Calculated properties

compound	theory	remark	result
P-3m1 Sc2C(0001)/I-42d AgAlSe2(101)	r2SCAN+rVV10	this method failed a lab check: work of separation	work per unit area to separate the interface into two free surfaces 2.05 J/m2
R-3m PdCoO2(01-15) on P-31m Ta2N(11-2-1)	r2SCAN+rVV10	-	work per unit area to separate the interface into two free surfaces 3.64 J/m2; smallest cross-interface atomic separation 1.97 Å; CPD -0.0423 eV
Pm-3m Ni3Ge(100)/I4/mmm Bi2O2Se(112)	r2SCAN+rVV10	this method failed a lab check: work of separation	work per unit area to separate the interface into two free surfaces 2.15 J/m2
P4_2/mnm TiO2(110)/P4_2/mnm MgF2(110), fit 4	r2SCAN+rVV10	-	work per unit area to separate the interface into two free surfaces 0.679 J/m2; smallest cross-interface atomic separation 1.91 Å; interface dipole -0.0331 eV
I4/mmm TaNi2(001)/Fm-3m PbSe(100)	r2SCAN+rVV10	this method failed a lab check: work of separation	work per unit area to separate the interface into two free surfaces 1.99 J/m2
P6/mmm YCu5(0001)/Pm-3m RbCaF3(110)	r2SCAN+rVV10	this method failed a lab check: work of separation	work per unit area to separate the interface into two free surfaces 1.06 J/m2
Cmcm YSi(010) on P63/mcm Hf5Si3(10-11)	r2SCAN+rVV10	-	work per unit area to separate the interface into two free surfaces 2.41 J/m2; smallest cross-interface atomic separation 2.67 Å; CPD -1.22 eV
P6/mmm BaAg5(10-10) on R-3c Ti2O3(11-20), fit 2	r2SCAN+rVV10	-	work per unit area to separate the interface into two free surfaces 1.22 J/m2; smallest cross-interface atomic separation 2.62 Å; CPD -1.03 eV